Simulation summary

Within r²SCAN, the sodium barium platinum hydride Na2BaPtH8 (P-3m1, trigonal) is found to have an in-plane (ab) hole effective mass of 0.52 m_e and an effective hole mass along the crystallographic c axis of 8.9 m_e.